Task: estimate the r²SCAN result for WC in P-6m2 (WC-type structure, under a constant hydrostatic tension of 2 GPa, in tension along [0001], other stresses relaxed, stress and strain counted from the hydrostatic state) (remark: past the first instability in r2SCAN).
Answer: minimum W–C distance at maximum stress among atoms that are neighbors in the unstrained crystal 2.43 Å and length of the longest original W–C bond at the stress maximum 2.43 Å